fcc lead(100)/tetragonal BaAu$_{2}$O$_{4}$(112) interface by r2SCAN+rVV10 with HSE06 band edges (remark: this method failed a lab check: a barrier's change between two metals on one substrate) -> n-type Schottky barrier 1.20 eV, p-type Schottky barrier 1.81 eV
Sb2Te2Se on In2Se3-tet by r2SCAN+rVV10 -> areal binding energy 13.7 meV/Å^2, interlayer distance 3.54 Å, interface dipole energy -0.102 eV
P4/nmm LaSF(001) on Pnma CsPbBr3(010) by r2SCAN+rVV10 -> W$_{sep}$ 0.673 J m⁻², d$_{min}$ (film–substrate) 2.74 Å, interface dipole potential -0.107 eV
kesterite CZTS(001) with a pyrochlore lanthanum stannate (100) overlayer by r2SCAN+rVV10 with HSE06 band edges -> valence band lineup (La$_{2}$Sn$_{2}$O$_{7}$ measured from Cu$_{2}$ZnSnS$_{4}$) -1.87 eV, conduction band lineup (La$_{2}$Sn$_{2}$O$_{7}$ measured from Cu$_{2}$ZnSnS$_{4}$) 1.24 eV
tetragonal titanium trialuminide (101)/orthorhombic K$_{2}$PtS$_{2}$(011) interface by r2SCAN+rVV10 with HSE06 band edges (remark: this method failed a lab check: a barrier's change between two metals on one substrate) -> n-type Schottky barrier 0.467 eV, p-type Schottky barrier 1.94 eV
tetragonal lanthanum copper oxyselenide (102) covered by cubic zinc selenide (100) by r2SCAN+rVV10 -> W$_{sep}$ 0.812 J m⁻², d$_{min}$ (film–substrate) 1.95 Å, interface dipole potential 0.873 eV
Fm-3m Pd(100) on Pbcn MgTe2O5(110), fit 2 by r2SCAN+rVV10 -> d$_{min}$ (film–substrate) 2.09 Å, interface dipole potential -0.394 eV
I41/a NbO2(100) on I-42d AgInSe2(101) by r2SCAN+rVV10 -> W$_{sep}$ 0.808 J m⁻², d$_{min}$ (film–substrate) 2.15 Å, interface dipole potential -1.07 eV
marcasite-type nickel diantimonide (010) covered by bcc lithium(100) by r2SCAN+rVV10 -> W$_{sep}$ 2.40 J m⁻², d$_{min}$ (film–substrate) 2.44 Å, interfacial contact potential -1.62 eV
MnFe4Ga (space group P-1) by r²SCAN -> volume per atom 12.5 Å³/atom
In0.5625Ga0.4375As0.3125P0.6875/In0.1875Ga0.8125As0.3125P0.6875 on In0.5625Ga0.4375As0.3125P0.6875(001) by HSE06+SOC -> conduction band lineup (In$_{0.1875}$Ga$_{0.8125}$As$_{0.3125}$P$_{0.6875}$ measured from In$_{0.5625}$Ga$_{0.4375}$As$_{0.3125}$P$_{0.6875}$) 0.224 eV, valence band lineup (In$_{0.5625}$Ga$_{0.4375}$As$_{0.3125}$P$_{0.6875}$ measured from In$_{0.1875}$Ga$_{0.8125}$As$_{0.3125}$P$_{0.6875}$) -0.146 eV, calculated energy gap of In$_{0.5625}$Ga$_{0.4375}$As$_{0.3125}$P$_{0.6875}$ 1.39 eV, calculated energy gap of In$_{0.1875}$Ga$_{0.8125}$As$_{0.3125}$P$_{0.6875}$ 1.47 eV
Fe$_{3}$Pd$_{4}$ (space group I4/mmm) by r²SCAN -> bulk elastic modulus 179 GPa
Rh(001) on TiO2(001) (brookite structure) by r2SCAN+rVV10 -> interfacial distance 1.81 Å
NZP-type KHf$_{2}$(PO$_{4}$)$_{3}$ by r²SCAN -> volume per atom 14.6 Å³/atom
Zr-ended zirconium tin carbide (0001) (211 MAX structure) covered by zinc(0001) by r2SCAN+rVV10 -> W$_{sep}$ 2.95 J m⁻², work of adhesion (capped at twice the metal surface energy) 1.15 J m⁻², Young–Dupré contact angle 0 deg, interfacial distance 2.41 Å
Pm-3m SrTiO3(100) on P42/nmc ZrO2(001) by r2SCAN+rVV10 with HSE06 band edges -> valence band lineup (SrTiO$_{3}$ measured from ZrO$_{2}$) 1.08 eV, conduction band lineup (SrTiO$_{3}$ measured from ZrO$_{2}$) -1.27 eV
zinc selenide/Zn$_{0.8125}$Cd$_{0.1875}$S$_{0.0625}$Se$_{0.9375}$ interface, coherently strained to (110)-oriented ZnSe by HSE06+SOC -> conduction band lineup (Zn$_{0.8125}$Cd$_{0.1875}$S$_{0.0625}$Se$_{0.9375}$ measured from ZnSe) -0.157 eV, valence band lineup (ZnSe measured from Zn$_{0.8125}$Cd$_{0.1875}$S$_{0.0625}$Se$_{0.9375}$) -0.0461 eV, calculated energy gap of ZnSe 2.32 eV, calculated energy gap of Zn$_{0.8125}$Cd$_{0.1875}$S$_{0.0625}$Se$_{0.9375}$ 2.12 eV
cubic gallium arsenide (111)B with a rhombohedral thorium(IV) nitride (0001) overlayer by r2SCAN+rVV10 with HSE06 band edges -> valence band lineup (Th$_{3}$N$_{4}$ measured from GaAs) -0.545 eV, conduction band lineup (Th$_{3}$N$_{4}$ measured from GaAs) 0.384 eV
bcc vanadium(100)/L-Mg$_{2}$NF(001) interface by r2SCAN+rVV10 with HSE06 band edges (remark: this method failed a lab check: a barrier's change between two metals on one substrate) -> n-type Schottky barrier 0.418 eV, p-type Schottky barrier 3.25 eV
cubic strontium zirconate (100) covered by hexagonal beryllium(0001) by r2SCAN+rVV10 (remark: this method failed a lab check: work of separation) -> W$_{sep}$ 1.23 J m⁻²
bcc vanadium(111) covered by hexagonal lanthanum(0001) by r2SCAN+rVV10 -> W$_{sep}$ 3.06 J m⁻², d$_{min}$ (film–substrate) 2.60 Å, interfacial contact potential -0.503 eV
orthorhombic Ba$_{2}$ZnSb$_{2}$(110) covered by trigonal silver subfluoride (01$\bar{1}$1) by r2SCAN+rVV10 (remark: this method failed a lab check: work of separation) -> W$_{sep}$ 1.34 J m⁻²
orthorhombic ruthenium diantimonide (010) covered by tetragonal PdHg(101) by r2SCAN+rVV10 (remark: this method failed a lab check: work of separation) -> W$_{sep}$ 1.47 J m⁻²
Au(001) on MoN(10−10) (δ-MoN structure) by r2SCAN+rVV10 -> W$_{sep}$ 1.95 J m⁻², work of adhesion (capped at twice the metal surface energy) 1.95 J m⁻², Young–Dupré contact angle 66.4 deg, interfacial distance 1.87 Å
Pbcn V2C(111) on Fm-3m SrTe(100) by r2SCAN+rVV10 with HSE06 band edges (remark: this method failed a lab check: a barrier's change between two metals on one substrate) -> n-type Schottky barrier 0.528 eV, p-type Schottky barrier 1.67 eV
cadmium on an aluminum arsenide (110) substrate by r2SCAN with HSE06 band edges (remark: this method failed a lab check: a barrier's change between two contacts on one III–V crystal; this method failed a lab check: a barrier's change between two nitrides or other such compounds on Si or Ge) -> n-type Schottky barrier 1.15 eV, p-type Schottky barrier 0.843 eV
cubic aluminum phosphide (110) with a rhombohedral CuRhO$_{2}$(10$\bar{1}$4) overlayer by r2SCAN+rVV10 with HSE06 band edges -> valence band lineup (CuRhO$_{2}$ measured from AlP) -0.261 eV, conduction band lineup (CuRhO$_{2}$ measured from AlP) -0.235 eV
tetragonal strontium orthotitanate (001) with a tetragonal Sr$_{3}$Ti$_{2}$O$_{7}$(001) overlayer by r2SCAN+rVV10 with HSE06 band edges -> valence band lineup (Sr$_{3}$Ti$_{2}$O$_{7}$ measured from Sr$_{2}$TiO$_{4}$) 0.0916 eV, conduction band lineup (Sr$_{3}$Ti$_{2}$O$_{7}$ measured from Sr$_{2}$TiO$_{4}$) 0.00950 eV
R3m InSe(0001) on Cmcm BaZnOS(011) by r2SCAN+rVV10 -> W$_{sep}$ 0.331 J m⁻², d$_{min}$ (film–substrate) 3.45 Å, interface dipole potential 0.174 eV
P21/m HfS3(001) on Fd-3m C(100), fit 3 by r2SCAN+rVV10 -> d$_{min}$ (film–substrate) 1.80 Å, interface dipole potential -0.299 eV
I4/m Hf5Te4(110) on C2/c CaGa4O7(110) by r2SCAN+rVV10 (remark: this method failed a lab check: work of separation) -> W$_{sep}$ 1.63 J m⁻²
cubic zinc sulfide (110) covered by tetragonal iron palladium (100) by r2SCAN+rVV10 -> d$_{min}$ (film–substrate) 2.29 Å, interface dipole potential -0.683 eV